With rev-vdW-DF2, we obtain for the reaction WHBr* → WBr* + H* on W(110) a transition-state W–H bond length for the bond being broken of 2.88 Å, a transition-state imaginary-mode wavenumber with immobile slab atoms, sign dropped of 683 cm^-1, a Bader charge on the adsorbate in the transition state (net) of -0.57 e and a zero-point energy contribution to the forward activation barrier of -0.06 eV.